Formula	Case	Theory	Remark	Transition-state level on the energy profile, with the gas-phase reactant as zero [eV]
the reaction CH3OH* → CH3O* + H* on Ir(211) precovered with 12.8 F per nm²	1.09 nm² cell	r2SCAN+rVV10//rev-vdW-DF2	the same calculation in rev-vdW-DF2 missed its lab check on clean surfaces' barriers; the barrier may be far too high, as the path may not begin at the reactant's lowest pose; any barrier to entering the layer is left out	0.07
the reaction HI* → H* + I* on Mo(110) precovered with 2.3 acac per nm²	1.75 nm² cell, acac: acetylacetonate	RPBE//rev-vdW-DF2	the layer has a lower arrangement that the search missed; any barrier to entering the layer is left out; the saddle is mainly another motion than the bond's breaking	0.89